amorphous In-Zn mixed oxide with a molar In-to-Zn ratio of 1:5, Zn atom (bonded to 4 O; 2.29 Å from the defect) at an O vacancy holding two H (charge 0; as two H on metals; the missing O was bonded to 4 Zn; nearest metals Zn at 1.9 Å, Zn at 1.9 Å, Zn at 2.3 Å, Zn at 2.4 Å and Zn at 3.1 Å); r2SCAN (remark: not checked against measurements; a learned potential made the glass; with the core hole its sign may differ); initial-state Zn 1s binding-energy shift (relative to its element's mean in the defect-free film): 0.24 eV; initial-state Zn 1s binding-energy shift (relative to the same atom without the defect): 0.31 eV
amorphous Ga-Zn mixed oxide with a molar Ga-to-Zn ratio of 1:2, Zn atom (bonded to 4 O; 3.46 Å from the defect) at an O vacancy (charge +2; the missing O was bonded to 1 Ga and 2 Zn; nearest metals Zn at 2.4 Å, Ga at 2.4 Å, Zn at 3.0 Å, Zn at 3.2 Å and Zn at 3.5 Å); r2SCAN (remark: not checked against measurements; a learned potential made the glass; without the cell's charged background, about 0.2 eV higher per unit of positive charge; with the core hole its sign may differ); initial-state Zn 1s binding-energy shift (relative to its element's mean in the defect-free film): 0.06 eV; initial-state Zn 1s binding-energy shift (relative to the same atom without the defect): 0.21 eV